Within r²SCAN on r²SCAN+rVV10 geometries, reacted F2 (split into 2 × F (on Ru)) on Ru(0001)-(2×2) with 0.25 ML of O in hcp sites (areal coverage of 0.99 per square nanometer) (remark: other products may be lower) is found to have a work function of the adsorbate-covered surface of 6.00 eV. Reacted AlMe2(OiPr) (turned into C5H14AlO (with H from the slab, on O)) on fully oxygen-covered TiN(111), with the O adatoms extending the N sublattice and a third of them carrying H (areal coverage of 1.08 per square nanometer) was studied in r²SCAN on r²SCAN+rVV10 geometries (remark: an idealized termination; other products may be lower), where its work function of the adsorbate-covered surface equals 3.43 eV. Reacted MeSO3H (split into CH3O3S (on Mo) and H (on O)) on (110) surface of molybdenum with a 2×1 superstructure of oxygen in threefold hollows at half-monolayer coverage (areal coverage of 0.89 per square nanometer) was studied in r²SCAN on r²SCAN+rVV10 geometries (remark: other products may be lower), where its work function of the adsorbate-covered surface equals 4.20 eV. Within r²SCAN on r²SCAN+rVV10 geometries, the adsorbed product of the step TaCl5 → TaCl4* + Cl* on adsorbate-free Ir(111) (areal coverage of 0.98 per square nanometer) (remark: the product may have lower forms) is found to have a work function of the adsorbate-covered surface of 5.19 eV. Within r²SCAN on r²SCAN+rVV10 geometries, reacted acetic acid (split into C2H3O (on Co and Si) and OH (on Si)) on clean CoSi2(111) surface with Si–Co–Si trilayer termination (areal coverage of 0.91 per square nanometer) (remark: other products may be lower) is found to have a work function of the adsorbate-covered surface of 4.74 eV. Intact adsorbed SiBr4 on clean RuAl(110) (areal coverage of 1.00 per square nanometer) was studied in r²SCAN on r²SCAN+rVV10 geometries (remark: at best metastable, as a reacted form is lower), where its work function of the adsorbate-covered surface equals 4.06 eV.